Simulation summary

Ca3Ag8In (No. 160)
functional: r²SCAN
perceptual lightness L*: 87
color coordinate a*: 0.00
colour coordinate b*: 8
CIELAB chroma: 8

Sr2CuSn3 (No. 69)
functional: r²SCAN
perceptual lightness L*: 76
color coordinate a*: -2
colour coordinate b*: 4
CIELAB chroma: 4

Na4Zn2GeSi (No. 38)
functional: r²SCAN
perceptual lightness L*: 77
color coordinate a*: -4
colour coordinate b*: -2
CIELAB chroma: 4

SrLa3Ni (No. 221)
functional: r²SCAN
perceptual lightness L*: 78
color coordinate a*: 3
colour coordinate b*: -2
CIELAB chroma: 3

Ti6WGa5 (No. 12)
functional: r²SCAN
perceptual lightness L*: 78
color coordinate a*: 1
colour coordinate b*: 3
CIELAB chroma: 3

Sc4PdGe3 (No. 25)
functional: r²SCAN
perceptual lightness L*: 74
color coordinate a*: 2
colour coordinate b*: 5
CIELAB chroma: 5

Ba3In8Bi3 (No. 71)
functional: r²SCAN+rVV10
perceptual lightness L*: 83
color coordinate a*: 0.00
colour coordinate b*: 2
CIELAB chroma: 2

Zr2Rh (No. 139)
functional: r²SCAN
perceptual lightness L*: 81
color coordinate a*: 0.00
colour coordinate b*: 3
CIELAB chroma: 3

VRu2Rh8 (No. 12)
functional: r²SCAN
perceptual lightness L*: 91
color coordinate a*: 0.00
colour coordinate b*: 1
CIELAB chroma: 1

Ca2YScS4 (No. 10)
functional: r²SCAN
perceptual lightness L*: 47
color coordinate a*: 29
colour coordinate b*: 30
CIELAB chroma: 42

SrSc2Ni3 (No. 123)
functional: r²SCAN
perceptual lightness L*: 73
color coordinate a*: 1
colour coordinate b*: 7
CIELAB chroma: 7

TiVC (P3m1)
functional: r²SCAN
perceptual lightness L*: 76
color coordinate a*: 1
colour coordinate b*: 3
CIELAB chroma: 3

Sc4CuZnAl2 (R-3m)
functional: r²SCAN
perceptual lightness L*: 77
color coordinate a*: 0.00
colour coordinate b*: 5
CIELAB chroma: 5

CsCl-type YMg
functional: r²SCAN
perceptual lightness L*: 78
color coordinate a*: 5
colour coordinate b*: -5
CIELAB chroma: 7

CaIrGa4 (No. 51)
functional: r²SCAN
perceptual lightness L*: 80
color coordinate a*: 0.00
colour coordinate b*: -3
CIELAB chroma: 3

BiCu2Te2 (No. 194)
functional: r²SCAN+rVV10
perceptual lightness L*: 82
color coordinate a*: 1
colour coordinate b*: -3
CIELAB chroma: 3

Hf3Mo3AsP2 (P-62m)
functional: r²SCAN
perceptual lightness L*: 78
color coordinate a*: -3
colour coordinate b*: 5
CIELAB chroma: 6

PtCu2Zn3 (No. 164)
functional: r²SCAN
perceptual lightness L*: 89
color coordinate a*: 4
colour coordinate b*: 27
CIELAB chroma: 27

Zr2Co2Si (No. 15)
functional: r²SCAN
perceptual lightness L*: 80
color coordinate a*: 1
colour coordinate b*: 7
CIELAB chroma: 7

YMnAl5 (No. 123)
functional: r²SCAN
perceptual lightness L*: 79
color coordinate a*: 2
colour coordinate b*: -1
CIELAB chroma: 2

Ta3NbC (C2/m)
functional: r²SCAN
perceptual lightness L*: 79
color coordinate a*: 1
colour coordinate b*: 2
CIELAB chroma: 2

PdAg2 (No. 139)
functional: r²SCAN
perceptual lightness L*: 81
color coordinate a*: -2
colour coordinate b*: 6
CIELAB chroma: 6

Na2Tl (No. 20)
functional: r²SCAN
perceptual lightness L*: 86
color coordinate a*: 0.00
colour coordinate b*: -1
CIELAB chroma: 1

Ba3Ga2Ge4 (No. 12)
functional: r²SCAN
perceptual lightness L*: 70
color coordinate a*: -1
colour coordinate b*: -3
CIELAB chroma: 3